| compound | symmetry | system | method | remark | result | expt. |
|---|---|---|---|---|---|---|
| InAl3O6 | Cm | -0.5% (001) biaxial strain | PBE+D3(BJ) | - | CBM effective mass 0.34 m0 | - |
| In2Ga2Se3Te | P3m1 | -2.4% (0001) biaxial strain | PBE+D3(BJ) | - | strain-induced change in total energy 9.524 meV/atom; mean in-plane stress σ∥ (positive = tensile) -2.253 GPa | - |
| Sn2PtSe6 | P-3m1 | at 6 GPa | PET-OMat-S+D3(BJ) (machine-learned potential) | - | volume 21 Å³ per atom | - |
| GaAl2PAs2 | I-4m2 | - | PBE+D3 | - | ΔHf -0.5 eV atom⁻¹ | - |
| ZnSiN2 | P3m1 | - | PBEsol | - | cell parameter a 3.047 Å; unit cell dimension c 5.205 Å; theoretical density 4.821 g/cm³; mean distance to the closest neighbouring atom 1.783 Å | - |
| Fe3Co2Pd | P4/mmm | - | revPBE | doubtful: it includes the strain energy of another functional's geometry | ΔHf -0.1 eV atom⁻¹ | - |
| Fe3GaO | Pm-3m | - | r2SCAN | - | mean density of states in a window of roughly ±0.2 eV centred on EF 0.648 states/eV per atom; electron spin polarization in an energy window around EF -23.13 %; maximum local spin moment 2.346 Bohr magnetons | - |
| HgZnTe2 | P-4m2 | -2.25% uniaxial strain along [110] | PBEsol | - | average transverse strain 0.915 % | - |
| TiSiO4 | I41md | - | rigid-ion Morse (force field) | - | volume 9 Å³ per atom | - |
| GeSi3C4 | P3m1 | -1.5% biaxial strain in the (0001) plane, other dimensions held | GW (G₀W₀@PBEsol) | - | theoretical VBM–CBM gap 2.7 eV | - |
| tetragonal WO3 | P4/nmm | uniaxial [001] strain of +2.25%, laterally clamped | GW (G₀W₀@PBE) | - | theoretical direct band gap 1.159 eV | unstrained WO3 (P21/c): smallest direct gap = 3.5 eV (direct optical gap, photoelectrochemical) |
| Sc3AlN4 | Cmmm | - | LDA | doubtful: it includes the strain energy of another functional's geometry | ΔHf -2.1 eV atom⁻¹ | - |
| BaSrHfZrO6 | R-3m | -2% uniaxial strain along [1-100] | PET-MAD-S 1.6 (machine-learned potential) | - | volume 14 Å³ per atom | - |
| TiTa2Al9 | Fmmm | - | EAM (force field) | without LO-TO splitting | ω_max(Γ) 298 1/cm | - |
| CrTe2 | - | two-dimensional structure | revPBE | - | mean density of states in a window of roughly ±0.2 eV centred on EF 0.607 states/eV per atom; electron spin polarization in an energy window around EF 66.12 %; maximum local spin moment 2.787 Bohr magnetons | - |
| BaSrTi2O6 | P4/mmm | - | PBE | - | cell parameter a 3.987 Å; unit cell dimension c 7.970 Å; theoretical density 5.462 g/cm³; mean distance to the closest neighbouring atom 2.146 Å | - |